r2SCAN meta-GGA gives HfIn [C2/m] an unscreened free-electron (Drude) plasma energy of 4.52 eV, a minimum unscreened ħω_p over polarizations of 3.50 eV, a lowest plasmon energy ħω_pl of 13.70 eV, a solar absorptance α_s (opaque) of 42 %, a fraction of daylight transmitted by a 10-nm-thick film of 20 % and a width of the hyperbolic frequency range of 0.00 eV.

r2SCAN meta-GGA gives CoRhSi [P4/nmm] an unscreened free-electron (Drude) plasma energy of 2.21 eV, a lowest plasmon energy ħω_pl of 20.94 eV, a solar absorptance α_s (opaque) of 48 %, a fraction of daylight transmitted by a 10-nm-thick film of 26 % and an average interband ε₂ between 800 and 2500 nm of 35.